Simulation summary

monoclinic Ba2SrPbPt2O6 (Cm, monoclinic) by BLYP (remark: doubtful: it includes the strain energy of another functional's geometry) -> mixing energy relative to BaSrPtO3 and BaPbPtO3 in the C2/m structure -1.759 meV atom⁻¹